r2SCAN meta-GGA gives FrOH·H2O [Cmc21] an electron mass (along a) of 0.35 m_e, an electron mass (along c) of 0.37 m_e and an electron mass (along b) of 0.38 m_e.
r2SCAN shifted to the HSE06 gap+SOC gives Ba2Pb [Pnma] a calculated onset above band gap of 0.07 eV, an onset of direct absorption at 10 per μm of 1.01 eV, a direct absorption at 589 nm of 55 per μm and an efficiency of an ideal solar cell 0.5 μm thick by direct absorption of 3.4 %.